Y<sub>3</sub>PdCd<sub>2</sub> intermetallic in P4/mmm / r²SCAN / ΔH<sub>f</sub>: -0.6 eV/atom
HgPb<sub>3</sub>Se<sub>2</sub>Te<sub>2</sub> in Cmmm / LDA (remark: doubtful: it includes the strain energy of another functional's geometry) / ΔH<sub>f</sub>: -0.3 eV/atom
hafnium zirconium vanadium nitride (HfZr<sub>2</sub>VN<sub>4</sub>) in C2 / r²SCAN (remark: doubtful) / ΔH<sub>f</sub>: -1.8 eV/atom
BaGa<sub>2</sub>GeO<sub>6</sub> in R3, R3 order with 33% unlike pairs / PBEsol / ΔH<sub>f</sub>: -2.1 eV/atom
ReIr<sub>3</sub> intermetallic in P6<sub>3</sub>/mmc / LDA (remark: doubtful: it includes the strain energy of another functional's geometry) / ΔH<sub>f</sub>: -0.1 eV/atom
cesium hexachlorostannate (Cs<sub>2</sub>SnCl<sub>6</sub>) in I4/mmm, started as P21/c / PET-MAD-S 1.6 (machine-learned potential) / ΔH<sub>f</sub>: -1.8 eV/atom
CdZnSi<sub>2</sub>O<sub>6</sub> in P3m1 / HSE06 (remark: doubtful: it includes the strain energy of another functional's geometry) / ΔH<sub>f</sub>: -1.7 eV/atom
DyAuPb in F-43m / MACE-MPA-0 (machine-learned potential) / ΔH<sub>f</sub>: -0.7 eV/atom
Ti<sub>2</sub>In<sub>3</sub> intermetallic in P4/m / HSE06 / ΔH<sub>f</sub>: -0.2 eV/atom
TaRhCoZn in F-43m / PBEsol / ΔH<sub>f</sub>: -0.4 eV/atom
Pb<sub>2</sub>CdSeTe<sub>2</sub> in I4/mmm / HSE06 (remark: doubtful: it includes the strain energy of another functional's geometry) / ΔH<sub>f</sub>: -0.5 eV/atom
scandium tantalum carbide (Sc<sub>2</sub>TaC<sub>2</sub>) in C2/c / PBEsol / ΔH<sub>f</sub>: -0.7 eV/atom
Mn<sub>2</sub>CoGa<sub>3</sub> intermetallic in P4/mmm / PBEsol / ΔH<sub>f</sub>: -0.2 eV/atom
tetragonal yttrium manganese boride (YMn2B2) in I4/mmm / SCAN+rVV10 (remark: doubtful) / ΔH<sub>f</sub>: -0.4 eV/atom
SrCoGaO6 in P-31c / r²SCAN / ΔH<sub>f</sub>: -1.4 eV/atom
strontium mercury phosphide (Sr<sub>3</sub>Hg<sub>2</sub>P<sub>4</sub>) in C2/m / r²SCAN / ΔH<sub>f</sub>: -0.8 eV/atom
CaAuMg<sub>3</sub> intermetallic in I4mm / MACE-MPA-0 (machine-learned potential) / ΔH<sub>f</sub>: -0.3 eV/atom
Nb<sub>3</sub>Ti<sub>2</sub>Mo<sub>2</sub> intermetallic in R-3m / PET-OMAD-S (machine-learned potential) / ΔH<sub>f</sub>: -0.1 eV/atom
Sc<sub>5</sub>TiRu<sub>8</sub>In<sub>2</sub> intermetallic in P2/m / r2SCAN+SOC (remark: doubtful: it includes the strain energy of another functional's geometry) / ΔH<sub>f</sub>: -0.5 eV/atom
silver gold sulfide (AgAuS) in C2/c / r2SCAN+D4 (remark: doubtful: it includes the strain energy of another functional's geometry) / ΔH<sub>f</sub>: -0.1 eV/atom
yttrium zirconium oxide (Y<sub>2</sub>ZrO<sub>2</sub>) in I4/mmm / r²SCAN / ΔH<sub>f</sub>: -2.2 eV/atom
silver platinum fluoride (Ag<sub>2</sub>PtF<sub>6</sub>) in P-3m1 / PET-MAD-S 1.6 (machine-learned potential) / ΔH<sub>f</sub>: -1.5 eV/atom
ScMnGe in P-62m / r²SCAN / ΔH<sub>f</sub>: -0.7 eV/atom
Mn2GeIn in P4/mmm / HSE06 (remark: doubtful: it includes the strain energy of another functional's geometry) / ΔH<sub>f</sub>: 0.4 eV/atom